Simulation summary

[rev-vdW-DF2] Al–ligand bond breaking on Al-terminated Al3Ta(110) (Al(N(CH3)2)(CH3O)* → Al(N(CH3)2)* + CH3O*): Al-O bond length in the transition state (breaking bond) = 2.48 angstrom, imaginary frequency of the transition state (magnitude, rigid slab) = 43 1/cm, transition-state net Bader charge of the adsorbate = -1.00 e, ZPE correction to the forward barrier = -0.03 eV